{"formula": "Sr₄Ba₃Ge₁₃", "sg": "P3, trigonal", "xc": "r2SCAN", "density [g/cm³]": 5.23, "energy above competing phases [meV/atom]": 53, "cohesive energy [eV/atom]": 3.75, "states at Fermi level [per eV per atom]": 0.32}